rev-vdW-DF2 gives solid Al2(C7H10NO)2(Me)4 (C7H10NO has SMILES [O-]N=C1CC2CCC1C2) (C2/c phase, molecular solid, 2 formula units in each primitive cell) an average Al–O bond length of 1.824 Å, an average Al–N bond length of 1.978 Å, an average Al–C bond length of 1.981 Å, a shortest intermolecular H···H distance of 2.08 Å, a shortest intermolecular O···H distance of 2.48 Å and a shortest intermolecular C···H distance of 2.82 Å.